gas-phase reaction SiMe3(OAc) → SiMe3 + OAc
functional: PBE0-D3(BJ)
shortest Si-O distance to the leaving ligand in the reactant: 1.707 Å
longest silicon-oxygen distance to the departing ligand in the reactant: 2.931 Å
cumulative Wiberg-Mayer bond order of the leaving ligand to the remaining fragment: 0.69
relaxed bond stiffness (inverse compliance) of the bond being cleaved: 329 N/m
Bader charge of the leaving ligand in the reactant: -0.86 e
vertical electronic dissociation energy (unrelaxed fragments): 514 kJ/mol

TiN (100) surface, bare before adsorption, with 1.4 × 10¹⁴ Cl atoms/cm² adsorbed, reaction Cl(g) → Cl(surface), 0.71 nm² slab cell
functional: RPBE//r²SCAN+rVV10
remark: not checked against measurements
coverage-averaged reaction energy, 0 → this coverage: -3.56 eV

reaction Mo(N(CH3)2)(NH)* → Mo(N(CH3)2)N* + H* on Mo/N-terminated β-Mo2N(001)
functional: rev-vdW-DF2
remark: this method missed its lab check
forward barrier E$_a$,fwd, referenced to the adsorbed reactant: 1.24 eV

zinc blende Si$_{0.5}$Ge$_{0.5}$, Fe in an interstitial position, an ordered alloy, charge +1, spin 3/2, about C3v symmetry, nucleus: Ge with 4 Si at 2.38 to 2.40 Å, 4.89 Å from the atom with the most spin
functional: DD-PBE0 on HSE06 geometries
Voronoi atomic spin population ρ: 0.031 electrons

aqueous-phase scission of the gallium–phosphorus bond in Ga(OH)$_2$(H$_2$O)-PH$_2$ (a molecular model for GaP) by HF, with 3 extra explicit water molecules and 1 M etchant, route where the new group first attaches to the metal
functional: LC-ωPBE-D3(BJ)/SMD//B3LYP-D4
remark: this method missed its lab check; the metal has fewer neighbors than in many solids, so may react far more easily than its film; the metal may hold too few waters; ωB97M-V's barriers on metals are below measured ones
free energy of activation ΔG$_{act}$ (25 °C, max. rise from reactants or any prior minimum): 62.8 kJ/mol
log10 of the per-bond transition state theory rate in s⁻¹ at 25 °C in 1 M etchant: 1.8

amorphous form of InGaZnO$_4$, In atom (with a share of the trapped electrons; neighbours O at 2.11, 2.11, 2.13 and 2.28 Å; nearest metal In at 3.11 Å; 2.1 Å from the defect) at an O vacancy (charge 0; the missing O was bonded to 2 In, 1 Ga and 1 Zn; nearest metals In at 1.9 Å, Zn at 2.0 Å, Ga at 2.0 Å, In at 2.1 Å and Zn at 3.3 Å)
functional: LAK on r²SCAN geometries
remark: such values missed their lab check, which had only other elements; a learned potential made the glass
C_Q(¹¹⁵In): -204 MHz
quadrupolar asymmetry parameter η$_Q$: 0.16

N$_2$ interstitial in amorphous In-Zn oxide with a cation ratio of In:Zn = 1:3, next to a void, where at charge 0 it settles as molecular N$_2$, one N forming a 2.27 Å bond to Zn and the other lacking metal bonds, Fermi level at the bottom of the conduction band, N$_2$ gas as the reference state
functional: r²SCAN
remark: a learned potential made the glass; not checked against measurements; without dispersion; one site in one model
E^f (q = 0): 1.21 eV

freestanding (11-20)-oriented film of wurtzite ZnO (P63mc, 14 cation layers thick), uncovered surfaces
functional: r²SCAN+rVV10
remark: not checked against measurements
mean Bader charge of the cations in cation layer 7, counted inward from the surface and averaged over the two faces: 1.27 e

non-crystalline In–Ga–Zn oxide with [In]:[Ga]:[Zn] = 2:1:1, H atom (neighbours In at 1.95 Å (which has 4 O), In at 2.03 Å (6 O); nearest O at 2.60 and 2.66 Å) at an O vacancy holding one H (charge 0; as H on metal; the missing O was bonded to 3 In and 1 Zn; nearest metals In at 1.8 Å, Zn at 2.1 Å, In at 2.2 Å, In at 2.4 Å and Ga at 3.3 Å)
functional: r²SCAN
remark: a learned potential made the glass; it may ionize in a larger cell; this form is never the stable one in HSE06
s-orbital spin population in the atom's PAW sphere: 0.060 electrons

a free-standing (001) film of 6 cation layers cut from polar orthorhombic (Pca21) ZrO2, polar axis c, with 1 × (Cl⁻ added on the positive face and H⁺ added on the negative face) per 27 Å² cell
functional: one-shot HSE06 on r²SCAN+rVV10 orbitals and geometries
remark: not checked against measurements; rough, as the bare film leaves this phase
ΔE$_{rxn}$ per pair of charges added to the faces (clean-slab reference, HCl consumed, exothermic if negative): -1.345 eV

3-layer WSe$_2$ with AbA BaB AbA stacking, site order: bottom to top, uppercase = anion
functional: LDA
remark: not checked against measurements
change in average atomic-site electrostatic potential from layer 1 to layer 2 (numbered from the bottom up): 13.2 mV
change in average atomic-site electrostatic potential from layer 2 to layer 3 (numbered from the bottom up): -13.2 mV

solid Ti(C5H5)2(CH3Se)2 (CH3Se has SMILES C[Se-]), molecules packed in space group P41212, Z(primitive) = 4
functional: rev-vdW-DF2
remark: this method missed its lab check on differences between like compounds; this functional's sublimation energies depend on the pseudopotentials
static energy of sublimation ΔE$_{sub}$, phonons and molecular vibrations excluded: 125.5 kJ/mol
latent heat of sublimation at 298 K: 121.1 kJ/mol
energy required to separate the crystal into isolated molecules frozen at their crystal geometry: 128.6 kJ/mol
molecular relaxation energy (gas-phase minimum minus isolated molecule at its crystal geometry): -3.1 kJ/mol